DFT results

1. Ba3Ti2SnO9 [Cmmm]: optB88-vdW (remark: doubtful: it includes the strain energy of another functional's geometry) E_f -3.12 eV per atom
2. In6GaAlAs8 (indium gallium aluminum arsenide) [Pm]: PET-OMAD-S (machine-learned potential) E_f -0.22 eV per atom
3. InB2P3 [P-6m2]: optB86b-vdW (remark: doubtful: it includes the strain energy of another functional's geometry) E_f 0.23 eV per atom
4. Sc2AlGaO6 (scandium aluminum gallium oxide) [Cm]: DFT-PBEsol E_f -3.08 eV per atom
5. Mg2HfZrSi2 (magnesium hafnium zirconium silicide) [P-3m1]: SevenNet-l3i5 (machine-learned potential) E_f -0.23 eV per atom
6. PbGeO3 [R32]: MACE-MPA-0+D3(BJ) (machine-learned potential) E_f -1.42 eV per atom
7. Ge3C5 [P-43m]: DFT-r2SCAN (remark: doubtful: it includes the strain energy of another functional's geometry) E_f 0.67 eV per atom
8. intermetallic Ru2CoSn [Fm-3m]: DFT-PBEsol E_f 0.16 eV per atom
9. InAl5N6 (indium aluminum nitride) [P3m1]: MACE-MPA-0 (machine-learned potential) E_f -1.16 eV per atom
10. Sr2RuSnO6 (strontium ruthenium tin oxide) [P4/mmm]: AM05 (remark: doubtful) E_f -2.00 eV per atom
11. TaVN2 (tantalum vanadium nitride) [Cm]: r2SCAN+rVV10 (remark: doubtful: it includes the strain energy of another functional's geometry) E_f -0.99 eV per atom
12. Sc2GaN3 (scandium gallium nitride) [I4/mmm]: PET-MAD-S 1.6 (machine-learned potential) E_f -1.51 eV per atom